Formula & Symmetry & Theory & Result \\
\hline
Ag1 As4 La2 Ni3 & P$\bar{4}$m2 & r²SCAN & nearest neighbours (Ni–As) 2.39 Å; nearest neighbours (Ag–As) 2.58 Å; nearest neighbours (La–As) 3.19 Å \\
Na3 Pa2 Te6 Th1 & P$\bar{1}$ & r²SCAN+rVV10 & magnetisation 0.15 T; spin polarisation at Fermi level 56 % \\
Rb$_{2}$CmTe$_{3}$O$_{12}$ & C2/m & r²SCAN shifted to the HSE06 gap & refractive index at 589 nm (along b) 1.91; refractive index at 589 nm (perpendicular to the bc plane) 2.01; refractive index at 589 nm (along c) 2.24 \\
In1 Zn1 Zr4 & C2/m & r²SCAN & volume 21.4 Å³/atom \\
Ga2 S3 & C2/m & r²SCAN+rVV10 & hole mass (along b) 0.46 m_e; hole mass (at 21° from c) 5.7 m_e; hole mass (at 8° from [101]) 7.3 m_e \\
C$_{11}$H$_{9}$N$_{5}$S & P$\bar{1}$ & r²SCAN+rVV10 & nearest neighbours (H–N) 1.02 Å; nearest neighbours (C–H) 1.08 Å; nearest neighbours (C–N) 1.16 Å; nearest neighbours (N–N) 1.36 Å; nearest neighbours (C–C) 1.38 Å; nearest neighbours (C–S) 1.66 Å \\
Ti4AuSbN2 & P-6m2 & r²SCAN & interband ε2 (0.5 eV) 74; interband ε2 (0.75 eV) 57; interband ε2 (1 eV) 49; interband ε2 (1.25 eV) 28; interband ε2 (1.5 eV) 28; interband ε2 (2 eV) 25 \\
As1 Ce1 & Fm$\bar{3}$m & HSE06 & calculated band gap 0.00 eV \\
N14 P8 Sr1 & Cmcm & HSE06 & calculated band gap 5.58 eV \\
Al4 Ga1 Mo1 & P6$_{3}$22 & r²SCAN & colour CIELAB (L*) 81; colour CIELAB (a*) -2; colour CIELAB (b*) 2; colour CIELAB (C*) 2 \\
Cu1 Rh1 Ti1 Zn1 & I$\bar{4}$m2 & r²SCAN & unscreened plasma energy of free electrons 2.03 eV; least unscreened plasma energy over polarisations 1.37 eV; lowest plasmon 13.77 eV; sunlight absorbed by an opaque piece 44 %; daylight through a 10 nm film 19 %; width of hyperbolic range 0.00 eV \\
ZnAl4 & R-3m & r²SCAN & width of hyperbolic range 0.00 eV; mean interband ε2 from 800 to 2500 nm 66 \\